Relaxed structures from a DFT study of CCC adsorbed on Al-terminated D023-ZrAl3(110)

They can include metastable forms and reference structures, such as a clean host or a free molecule. Learned potentials proposed many of the starting structures, and made any amorphous part.

A slab (Al66C3Zr18), relaxed in rev-vdW-DF2 with the first 48 atoms held:
87
Lattice="12.1265 0 0 -0.2084 12.1247 0 0 0 22.5" pbc="T T F"
Al 6.063 0 6
Al 0.993 1.01 6
Al 8.05 2.021 6
Al 2.979 3.031 6
Al 10.036 4.042 6
Al 4.966 5.052 6
Al -0.104 6.062 6
Al 6.952 7.073 6
Al 1.882 8.083 6
Al 8.938 9.094 6
Al 3.869 10.104 6
Al 10.925 11.114 6
Al 3.529 0.505 7.417
Zr 10.662 1.439 7.417
Zr 5.437 2.602 7.417
Al 0.444 3.537 7.417
Al 7.502 4.546 7.417
Zr 2.508 5.481 7.417
Zr 9.41 6.644 7.417
Al 4.416 7.579 7.417
Al 11.474 8.588 7.417
Zr 6.481 9.523 7.417
Zr 1.256 10.685 7.417
Al 8.389 11.62 7.417
Al 6.063 0 8.834
Al 0.993 1.01 8.834
Al 8.05 2.021 8.834
Al 2.979 3.031 8.834
Al 10.036 4.042 8.834
Al 4.966 5.052 8.834
Al -0.104 6.062 8.834
Al 6.952 7.073 8.834
Al 1.882 8.083 8.834
Al 8.938 9.094 8.834
Al 3.869 10.104 8.834
Al 10.925 11.114 8.834
Zr 3.451 0.581 10.25
Al 10.584 1.516 10.25
Al 5.515 2.525 10.25
Zr 0.522 3.46 10.25
Zr 7.423 4.623 10.25
Al 2.43 5.558 10.25
Al 9.488 6.567 10.25
Zr 4.495 7.502 10.25
Zr 11.396 8.665 10.25
Al 6.403 9.599 10.25
Al 1.334 10.608 10.25
Zr 8.467 11.543 10.25
Al 8.043 2.032 11.588
Al 10.038 4.051 11.634
Al 12.013 6.06 11.634
Al 1.871 8.09 11.588
Al 3.87 10.106 11.579
Al 5.853 12.123 11.579
Al 1.001 1.036 11.716
Al 2.954 3.023 11.716
Al 4.976 5.057 11.715
Al 6.944 7.044 11.748
Al 8.967 9.102 11.748
Al 10.92 11.104 11.715
Zr 10.641 1.443 13.05
Zr 5.409 2.58 13.035
Zr 2.505 5.502 13.05
Zr 6.461 9.543 13.014
Zr 1.278 10.714 13.035
Zr 9.427 6.627 13.137
Al 0.482 3.499 13.317
Al 7.404 4.569 13.341
Al 11.449 8.685 13.341
Al 3.444 0.588 13.437
Al 4.46 7.547 13.391
Al 8.421 11.578 13.391
Al 7.978 1.995 14.247
Al 1.907 8.155 14.247
Al 3.88 10.126 14.232
Al 5.833 12.113 14.232
Al 9.947 3.877 14.358
Al 0.059 6.154 14.358
Al 4.967 5.046 14.531
Al 10.931 11.113 14.531
Al 0.987 1.058 14.551
Al 2.932 3.037 14.551
Al 6.852 7.058 14.641
Al 8.951 9.194 14.641
C 10.496 5.576 15.24
C 8.649 7.392 15.479
C 9.584 6.472 15.567

A slab (Al66C3Zr18), relaxed in rev-vdW-DF2 with the first 48 atoms held:
87
Lattice="12.1265 0 0 -0.2084 12.1247 0 0 0 22.5" pbc="T T F"
Al 6.063 0 6
Al 0.993 1.01 6
Al 8.05 2.021 6
Al 2.979 3.031 6
Al 10.036 4.042 6
Al 4.966 5.052 6
Al -0.104 6.062 6
Al 6.952 7.073 6
Al 1.882 8.083 6
Al 8.938 9.094 6
Al 3.869 10.104 6
Al 10.925 11.114 6
Al 3.529 0.505 7.417
Zr 10.662 1.439 7.417
Zr 5.437 2.602 7.417
Al 0.444 3.537 7.417
Al 7.502 4.546 7.417
Zr 2.508 5.481 7.417
Zr 9.41 6.644 7.417
Al 4.416 7.579 7.417
Al 11.474 8.588 7.417
Zr 6.481 9.523 7.417
Zr 1.256 10.685 7.417
Al 8.389 11.62 7.417
Al 6.063 0 8.834
Al 0.993 1.01 8.834
Al 8.05 2.021 8.834
Al 2.979 3.031 8.834
Al 10.036 4.042 8.834
Al 4.966 5.052 8.834
Al -0.104 6.062 8.834
Al 6.952 7.073 8.834
Al 1.882 8.083 8.834
Al 8.938 9.094 8.834
Al 3.869 10.104 8.834
Al 10.925 11.114 8.834
Zr 3.451 0.581 10.25
Al 10.584 1.516 10.25
Al 5.515 2.525 10.25
Zr 0.522 3.46 10.25
Zr 7.423 4.623 10.25
Al 2.43 5.558 10.25
Al 9.488 6.567 10.25
Zr 4.495 7.502 10.25
Zr 11.396 8.665 10.25
Al 6.403 9.599 10.25
Al 1.334 10.608 10.25
Zr 8.467 11.543 10.25
Al 6.089 0.012 11.628
Al 10.051 4.047 11.58
Al 12.018 6.064 11.586
Al 1.875 8.087 11.583
Al 3.861 10.116 11.588
Al 1.024 1.019 11.711
Al 8.051 2.049 11.68
Al 2.969 3.01 11.719
Al 4.976 5.059 11.734
Al 6.942 7.069 11.699
Al 8.95 9.103 11.707
Al 10.912 11.085 11.709
Zr 10.682 1.429 13.009
Zr 6.457 9.55 13.018
Zr 1.24 10.668 13.045
Zr 5.471 2.56 13.135
Zr 2.489 5.475 13.063
Zr 9.419 6.645 13.062
Al 0.46 3.493 13.307
Al 8.456 11.516 13.251
Al 3.431 0.558 13.429
Al 7.501 4.654 13.437
Al 4.49 7.537 13.35
Al 11.403 8.647 13.412
Al 10.075 4.058 14.241
Al -0.105 6.063 14.249
Al 1.877 8.077 14.241
Al 3.809 10.067 14.241
Al 8.419 1.829 14.43
Al 5.768 11.954 14.357
Al 0.965 1.017 14.525
Al 2.823 3.032 14.522
Al 6.976 7.184 14.495
Al 8.943 9.148 14.55
Al 10.891 11.098 14.55
Al 4.712 5.219 14.743
C 6.181 3.994 14.955
C 6.617 1.456 15.24
C 6.372 2.743 15.34
